compound  symmetry  system  functional  result
(1 0 0) Ta4AlSi surface  No. 97  6.2 Å film  MACE-MPA-0 (machine-learned potential)  surface energy per unit area 2.60 J m-2
CuC2NH2Br  -  2D sheet  DFT (LDA)  ionization potential (IP) 4.70 eV
Au2SnBi2  No. 2  Hg_{Au} center (7-fold site), 1 in 12  DFT (LDA)  electronic density of states near the Fermi level (within about 0.4 eV) 0.450 states/eV per atom
(1 0 0) Fe3PtNi2 surface  No. 51  5.5 Å film  PBEsol+DMFT  largest long-lived d-shell local moment in the paramagnetic state 2.814 μB; largest equal-time local magnetic moment of any d shell 2.946 μB